Formula  Symmetry  Case  Theory  Remark  Result
(010)-oriented monoclinic wolframite-type CuWO4 surface  -  5.5 Å film  HSE06  not the ground state  CBM depth below vacuum 5.49 eV
PtSeTe  P-3m1, No. 164  neutral Te(Pt) (next to 3 Se and 3 Te), 36-atom cell, from the pure elements  LDA  doubtful: it includes the strain energy of another functional's geometry  energy of formation 1.41 eV
RaNa2SiS4  I-42m  -  HSE06  -  computed energy band gap 4.09 eV
nickel cobalt telluride (NiCo2Te4)  I4_1/amd, No. 141  neutral Ni(Co), 28-atom cell  PBEsol  -  density of electronic states g(E) within roughly 0.4 eV on either side of the Fermi level 0.425 states/eV per atom
Ti-Nb-Mo compound TiNb3Mo5  Imm2, No. 44  -  PET-MAD-S 1.6 (machine-learned potential)  -  E_f -0.08 eV per atom
wurtzite MgSe  P63mc  Bi substituting for Se, 1 in 36  LDA  doubtful: it includes the strain energy of another functional's geometry  ΔE_sub 3.86 eV
Sr6SiSn2  P-62m  (10-10) surface, 22.4 Å film  r2SCAN  -  mean nearest-neighbour distance 3.342 angstrom; geometric slab thickness excluding atomic radii 22.18 angstrom; separation of the closest pair of atoms 3.151 angstrom
(010)-oriented KCO2H surface  Cmcm, No. 63  10.2 Å film  BLYP  -  IP 6.08 eV
(11-20)-oriented Y2SSeH2 surface  P-3m1, No. 164  7.5 Å film  r2SCAN+rVV10  -  surface formation energy 1.24 J/m2
Sc-Fe-Ga-Sn compound Sc3FeGa3Sn2  P-62m, No. 189  -  PET-OMat-S (machine-learned potential)  -  C44 58.02 GPa; ν_H 0.288; longitudinal wave velocity of the polycrystalline aggregate 4.518 km s⁻¹; polycrystalline shear wave velocity 2.465 km s⁻¹; Θ_D (elastic) 303.9 K
Mn-Pd compound MnPd10  C2/m, No. 12  (001) surface, 5.9 Å film  PBEsol+DMFT  -  largest screened d-shell local moment in the paramagnetic phase 4.082 μ_B; largest instantaneous d-shell magnetic moment 4.160 μ_B
Sc4Cu2ZnAl  R-3m  (11-20) surface, 4.6 Å film  r2SCAN  -  density of electronic states g(E) within roughly 0.2 eV on either side of the Fermi level 0.934 states/eV per atom
cesium rubidium gold phosphide (CsRbAuP)  Ama2, No. 40  -  PET-MAD-S 1.6 (machine-learned potential)  -  cell volume per atom 33.3 Å³/atom
Mn-Al compound Mn3Al4  I4/mmm, No. 139  Zn(Mn) (8-fold site), 1 in 15  PBEsol+DMFT  -  largest screened d-shell local moment in the paramagnetic phase 2.261 μ_B; largest instantaneous d-shell magnetic moment 2.895 μ_B
Ca3Mg2Ga4  C2/m  neutral Ca vacancy (11-fold site), 27-atom cell  PBEsol  -  density of electronic states g(E) within roughly 0.4 eV on either side of the Fermi level 0.472 states/eV per atom
Pd-Ni-Pt compound Pd4Ni4Pt  I4/mmm, No. 139  -  EAM (force field)  -  bulk modulus K 173 GPa
Ti-Ir-Rh-In compound Ti3IrRhIn3  P3, No. 143  Pt(Rh), 1 in 6  TM  -  density of electronic states g(E) within roughly 0.4 eV on either side of the Fermi level 0.599 states/eV per atom
iridium bismuth oxide (IrBi2O6)  Pc, No. 7  -  HSE06  -  E_f -0.76 eV per atom
Ge8SSe7  Cm, No. 8  neutral Cu(i), 32-atom cell, from the pure elements  HSE06  doubtful: it includes the strain energy of another functional's geometry  energy of formation 1.33 eV
AgCuPS4  I-4, No. 82  As(P), 1 in 5  optPBE-vdW  -  density of electronic states g(E) within roughly 0.4 eV on either side of the Fermi level 0.588 states/eV per atom
Ti-In-Sn compound Ti12InSn3  Pmmm, No. 47  neutral V(Ti) (site 1 of 5), 32-atom cell, from the pure elements  PBEsol  -  energy of formation 1.83 eV
Lu-Au-Al compound LuAuAl  P31m, No. 157  -  HSE06  -  density of electronic states g(E) within roughly 0.4 eV on either side of the Fermi level 0.397 states/eV per atom
In3Ga2P5  Imm2  (100) surface, 8.0 Å film  WC  -  IP 5.28 eV
tantalum cobalt silicide (TaCo6Si6)  P6/mmm, No. 191  (10-11) surface, 10.9 Å film  HSE06  -  E_vac − E_F 5.09 eV